Calculated properties

bare TiN(100) surface, GaCl3 adsorbed on a full inhibitor layer of aniline (bound by aniline → C6H6N* + ½ H2; 4.5 per nm²), less one molecule per cell,, 1.78 nm² cell | transition-state theory on r²SCAN+rVV10 (remark: not checked against measurements; with estimated vibrations) | Arrhenius E_des for intact molecular desorption at 250 °C: 1.73 eV | log10 of the attempt frequency for molecular desorption in s⁻¹ at 250 °C: 17.5 | log10[k_des,mol (s⁻¹)] at 150 °C: -3.1 | log10[k_des,mol (s⁻¹)] at 250 °C: 0.8 | log10[k_des,mol (s⁻¹)] at 350 °C: 3.5
bare W(110), reaction [C8H17S]* + MoCl5 → Cl* + [C8H17S]MoCl4 at a full inhibitor layer of 1-octanethiol (bound by OctSH → C8H17S* + ½ H2; 6.1 per nm²), 1.48 nm² cell, gas at 10 Pa | transition-state theory on optB88-vdW//r²SCAN+rVV10 (remark: not checked against measurements; a higher saddle may lie on the way; from a constrained structure, not a true saddle; other bonds change too; the top may be a constrained point on the way into the layer; with estimated vibrations) | base-10 logarithm of the reverse rate coefficient in s⁻¹ at 400 °C: 5.2
amino-functionalized HfO₂(001) (monoclinic phase, μ-NH₂ coverage 3.8/nm², μ-OH coverage 3.8/nm²), reaction N-H* + RuO4 → N-RuO3(OH)* (with one of the surface's N pulled off it and onto the Ru in the product's settled form), 1.06 nm² cell, gas at 10 Pa | transition-state theory on r²SCAN+rVV10 (remark: this method missed its lab check on sticking probabilities; the slab has a lower form) | base-10 logarithm of the reverse rate coefficient in s⁻¹ at 250 °C: -2.3
pristine Ru(101̄0), reaction RuO4 → RuO3* + O*, 0.92 nm² cell, gas at 10 Pa | transition-state theory on r²SCAN+rVV10 (remark: this method missed its lab check on sticking probabilities; a bond of the adsorbed molecule is much longer than in the gas; a higher saddle may lie on the way; other bonds change too; r2SCAN+rVV10's magnetism here may be an artefact) | Arrhenius activation energy of the surface reaction starting from the adsorbed state at 250 °C: 0.60 eV | lg(A/s⁻¹) for the forward reaction of the adsorbed reactant, T = 250 °C: 13.1 | log10 of the surface reaction rate constant relative to the adsorbed state, k in s⁻¹, T = 250 °C: 7.4 | log10 of the gross forward rate per site in s⁻¹ at 250 °C, not corrected for the reverse reaction: 4.3
methylated amorphous SiO2 (a model of SiOCH), with 2.8 Si-CH3 and 1.4 OH per nm², carrying the product of O-H* + CoCp2 → O-Co(C5H5)* + CpH, reaction Co(C5H5)* + H2 → CoH(C5H5)* + H* (with that H on an atom that held the fragment), 1.45 nm² cell | rev-vdW-DF2//r²SCAN+rVV10 (remark: not checked against measurements; a spin crossing wasn't calculated; one patch of a glass that a learned potential made; the precursor's own reaction is doubtful; the slab may have a lower form) | activation barrier from the adsorbed state: 0.82 eV | E_TS relative to the separated reactants: 0.09 eV
Si₀.₅Ge₀.₅(100) surface with each dimer's Si bearing OH and its Ge bearing H, on alternate sides of the dimer row, reaction Ge-H* + Hf(NMe2)4 → Ge-Hf(NMe2)3* + HNMe2 (Hf(NMe2)4 = tetrakis(dimethylamido)hafnium), 1.22 nm² cell | r²SCAN+rVV10 (remark: this method missed its lab check on barriers; one random arrangement of the alloy) | activation barrier from the adsorbed state: 0.62 eV | E_TS relative to the separated reactants: -0.51 eV
wurtzite CoO(0001) with 5.7 bridging OH per nm² (a model of cobalt's native oxide), carrying the product of Ru(tmm)(CO)3 → C7H5O3Ru* + H* (by C-H scission, and then H2O leaves to the gas, taking the surface's OH with it), reaction Ru(CO)3(C4H5)* + H2 → Ru(CO)2(C4H5)(H2)* + CO, 1.40 nm² cell | r²SCAN+rVV10 (remark: not checked against measurements; the precursor's own reaction is doubtful) | ΔE, separated reactants → adsorbed products: 1.11 eV | ΔE_r for non-interacting reactants going to non-interacting products: 1.61 eV | ΔE_des (gaseous product): 0.50 eV
bare TaN(100), cubic phase, distorted, reaction SiMe3(NMe2) → C5H14NSi* + H* (by C-H scission, on the surface's metal atoms; SiMe3(NMe2) = (dimethylamino)trimethylsilane), 1.54 nm² cell, gas at 10 Pa | transition-state theory on optB88-vdW//r²SCAN+rVV10 (remark: r2SCAN+rVV10 missed its lab check on sticking probabilities; a structure isn't fully relaxed; its electronic state is in doubt; the ideal slab's distortion is peculiar to this cell) | Arrhenius activation energy of the surface reaction starting from the adsorbed state at 250 °C: 0.62 eV | log10 of the surface reaction rate constant relative to the adsorbed state, k in s⁻¹, T = 250 °C: 6.5 | base-10 logarithm of the reverse rate coefficient in s⁻¹ at 250 °C: -4.9 | log10 of the reaction probability per impingement at T = 250 °C: -2.5